Calculated properties

* interstitial La in amorphous Ta2N, seeded in the largest open-volume sites and relaxed, site-averaged: r²SCAN (remark: this method missed its lab check; a learned potential made the glass; other atoms move most in some hops; the glass settled further at some sites; single hops understate the barrier to diffusion) lowest single-hop migration barrier 2.06 eV, saddle-point energy of the lowest-barrier hop relative to bulk La 3.22 eV
* interstitial Ir in amorphous Ti37Al27C36, seeded in the largest open-volume sites and relaxed, site-averaged: PBEsol on r2SCAN geometries (remark: the same calculation in r2SCAN missed its lab check; a learned potential made the glass; single hops understate the barrier to diffusion) lowest single-hop migration barrier 0.90 eV, saddle-point energy of the lowest-barrier hop relative to bulk Ir -0.52 eV
* interstitial Re in amorphous TiN, seeded in the largest open-volume sites and relaxed, site-averaged: PBEsol on r2SCAN geometries (remark: the same calculation in r2SCAN missed its lab check; a learned potential made the glass; the glass settled further at some sites; some hops don't start from their lowest state; single hops understate the barrier to diffusion) lowest single-hop migration barrier 2.53 eV, saddle-point energy of the lowest-barrier hop relative to bulk Re 3.64 eV
* interstitial Sn in amorphous TiSi, seeded in the largest open-volume sites and relaxed, site-averaged: PBEsol on r2SCAN geometries (remark: the same calculation in r2SCAN missed its lab check; a learned potential made the glass; other atoms move most in some hops; single hops understate the barrier to diffusion) lowest single-hop migration barrier 1.76 eV, saddle-point energy of the lowest-barrier hop relative to bulk Sn 3.02 eV